We ran HSE06+SOC on the InGaP (In content 25%)–Hg0.125Zn0.875S0.6875Se0.3125 heterointerface grown on GaAs(110) and found that its valence band discontinuity ΔEv (positive if higher in the first layer) is 0.650 eV, its theoretical band gap Eg of the first layer is 1.899 eV and its theoretical band gap Eg of the second layer is 2.153 eV.